Calculated properties

Tl3InP2As2 (C2)
functional: optB88-vdW
remark: doubtful: it includes the strain energy of another functional's geometry
energy of formation: 0.1 eV/atom

CuSc2AsS2 (I-4m2)
functional: N12
energy of formation: -0.9 eV/atom

BaCdO2 (R-3m)
functional: DFT (LDA)
energy of formation: -1.9 eV/atom

antimony selenide bromide (R3m)
functional: rev-vdW-DF2
energy of formation: -0.5 eV/atom

La3As2S (Immm)
functional: DFT-r2SCAN
energy of formation: -2.1 eV/atom

dihafnium nitride (P-3m1)
functional: DFT-PBEsol
energy of formation: -1.3 eV/atom

IrSi2 (Fm-3m)
functional: DFT-PBEsol
energy of formation: -0.6 eV/atom

ordered SnS1.5Te0.5 (Pmn2_1)
functional: DFT (LDA)
remark: doubtful: it includes the strain energy of another functional's geometry
energy of formation: -0.4 eV/atom

HfPtPd2 (P4/mmm)
functional: vdW-DF2
energy of formation: -0.9 eV/atom

ordered MoS1.5Te0.5 (Pm)
functional: optPBE-vdW
energy of formation: -0.8 eV/atom

ordered Cs0.5Rb0.5GeF3 (Pm)
functional: DFT-PBEsol
energy of formation: -2.5 eV/atom

ZrNi2Si2 (I4/mmm)
functional: r²SCAN+rVV10
energy of formation: -0.9 eV/atom